PBE run on zinc-blende gallium nitride, neutral gallium-site vacancy (V_Ga), calculated in a cell of 32 atoms finished: net spin moment of the cell = 3 μB, largest spin moment on one atom = 0.423 μB
PBE+D3(BJ) run on tolbachite (copper(II) chloride), sheet, thickness of 2 layers finished: electron affinity = 6.45 eV
PW91 run on HfSiC2 [P3m1], (11-20) surface, 10.1 Å film finished: electron affinity = 2.49 eV
PBE run on CaRh₂O₄ [Fd-3m], fluorine dopant on an oxygen site (F_O), 12.5% F doping finished: net spin moment of the cell = 1 μB, largest spin moment on one atom = 0.500 μB
r²SCAN run on δ′-niobium nitride(10-10) surface [P6₃/mmc], film 7.7 angstroms in thickness finished: surface energy = 2.40 J/m²
PBEsol run on HfWO₅ [Pm] (remark: doubtful: the average over energy may be far from the value at the Fermi level itself, and can even change the other way) finished: density of states within about 0.4 eV of the Fermi level = 0.025 states/eV per atom
r²SCAN run on diamond cubic silicon(1 1 1) surface, 15.8 Å film with H-terminated surfaces finished: electron affinity = 3.77 eV
WC run on CaCd₃, (111) film, thickness ≈ 13 Å finished: theoretical band gap = 0.00 eV
revPBE run on PtCoOSe(11-20) surface [R3m], film 9.4 angstroms in thickness finished: density of states within about 0.2 eV of the Fermi level = 0.580 states/eV per atom
r²SCAN run on TaSiC2 [P3m1], In substituting for Si (site 2 of 3), 1 in 12 finished: density of states within about 0.4 eV of the Fermi level = 0.202 states/eV per atom
r2SCAN+rVV10 run on Sn₇C [P-43m] finished: density of states within about 0.4 eV of the Fermi level = 0.288 states/eV per atom
revTPSS run on TaWS3Se [P3m1], Sb substituting for Se, 1 in 4 (remark: doubtful) finished: density of states within about 0.4 eV of the Fermi level = 0.492 states/eV per atom
MACE-MPA-0 (machine-learned potential) run on CoTaNbO₆ [Cm] finished: highest zone-centre vibration of the computed cell = 836.4 cm⁻¹
PBE run on Ge₂Si₅C [Pm] finished: lattice constant a = 6.466 Å, lattice constant b = 3.708 Å, lattice constant c = 6.508 Å
WC run on LuScOs₄ [P6₃mc] finished: theoretical band gap = 0.00 eV
LDA run on 2H-silicon carbide(10-10) surface, 8.0 Å film with H-terminated surfaces finished: surface energy relative to the bulk and H2 molecules = -0.275 J/m²
PET-OMat-S (machine-learned potential) run on Zn₄S₃Se [P3m1], neutral sulfur-site vacancy (V_S) (site 2 of 3), 32-atom simulation cell, with respect to the elemental phases finished: formation energy = 3.63 eV
PBEsol run on NbVO₄ [I4₁md] finished: lattice constant a = 6.625 Å, lattice constant c = 5.887 Å, density = 5.343 g/cm³, mean distance to the nearest neighbour = 1.948 Å, shortest distance between two atoms = 1.941 Å
PET-OMat-S (machine-learned potential) run on Na₂In₃Pb₃ [Pmmm] finished: bulk modulus = 30 GPa
HSE06 run on zinc-blende CuCl [F-43m], (110) surface, 3.8 Å film finished: theoretical band gap = 3.10 eV [experiment: bulk CuCl (zincblende, F-43m): band gap = 3.4 eV]
PET-OMAD-S (machine-learned potential) run on In₃GaAl₄P₆As₂ [Cm] finished: volume = 22.8 Å³ per atom
PBEsol run on HfZrC₂(1 0 0) surface [P4/nmm], film 4.9 angstroms in thickness finished: work function = 3.61 eV
revPBE run on Ga₂AlBP₄ [Pm] (remark: doubtful: it includes the strain energy of another functional's geometry) finished: energy of mixing from GaBP2 and GaAlP2 in the Pmc21 structure = 63.74 meV/atom
PBE run on HfWN₂ [P-6m2], oxygen dopant on a nitrogen site (O_N), 5.56% O doping finished: density of states within about 0.4 eV of the Fermi level = 0.247 states/eV per atom
PBEsol run on RuIr [P-6m2] finished: lattice constant a = 2.709 Å, lattice constant c = 4.310 Å, density = 17.78 g/cm³, mean distance to the nearest neighbour = 2.663 Å, shortest distance between two atoms = 2.663 Å
PBEsol run on Cu₄OS [P-43m] (remark: doubtful) finished: elastic constant C11 = 82.72 GPa, elastic constant C12 = 74.56 GPa
PBEsol run on AuSe [C2/m], (010) surface, 3.7 Å film finished: surface energy = 0.65 J/m²
revPBE run on CaMg₂Ni₃H₉ [P-3m1] finished: density of states within about 0.4 eV of the Fermi level = 0.141 states/eV per atom, energy of mixing from CaNiH3 and MgNiH3 in the R-3m structure = 1.160 meV/atom
r²SCAN run on InBPSb [P3m1] finished: hole mass (harmonic mean over directions) = 0.191 m_e
PBE0 run on CdHg₃Te₄ [P-43m] (remark: doubtful: the run may have ended in a false, metastable or unconverged electronic or spin state) finished: theoretical band gap = 0.00 eV
PBEsol run on Mn2RuGe [Ama2], (100) surface, 6.1 Å film finished: theoretical band gap = 0.00 eV
PET-MAD-S 1.6 (machine-learned potential) run on Ga2AlSb3 [P3m1], (11-20) surface, 4.4 Å film finished: surface energy = 0.51 J/m²